## NaIBr2 in R-3m
PET-OMat-S (machine-learned potential) results
bulk modulus B_0: 11 GPa